Calculated properties

BiF2Sr2 (No. 139) was studied in SevenNet-0 (machine-learned potential), where its C44 equals 19.50 GPa, its νH equals 0.317, its longitudinal sound speed in the polycrystalline material equals 3.313 km s⁻¹, its transverse acoustic velocity vT in polycrystalline form equals 1.716 km s⁻¹ and its Debye temperature from elastic wave velocities equals 197.2 K. Within GGA-PBEsol, AlLa2Si2 (No. 71) is found to have an atomic volume of 22.7 Å^3/atom. Within r²SCAN, C6NbTi5 (No. 164) (+3% uniaxial strain parallel to [0001]) is found to have a density of electronic states g(E) within roughly 0.4 eV on either side of the Fermi level of 0.209 states/eV per atom, an E(ε) − E(0) of 13.77 meV atom⁻¹ and a uniaxial stress (+ tensile, − compressive) of 14.05 GPa. Al2BiLaO6 (No. 107) was studied in CAM-B3LYP, where its calculated band-gap energy equals 7.20 eV. Within r2SCAN+D3(BJ), HfSe6Sn2 (No. 148) (+3.6% [11-20] uniaxial strain, lateral dimensions fixed) is found to have a lowest optical-branch frequency at the BZ center (negative for an imaginary mode) of 26.08 1/cm. Within r2SCAN+D3(BJ)-ATM, AlGaNa2Se4 (No. 121) is found to have a calculated minimum vertical band gap of 2.756 eV. Within CAM-B3LYP, AgLi3O6Sn2 (No. 4) is found to have a calculated band-gap energy of 4.83 eV. BTe (No. 164) was studied in r2SCAN+D3(BJ), where its atomic volume equals 21.1 Å^3/atom.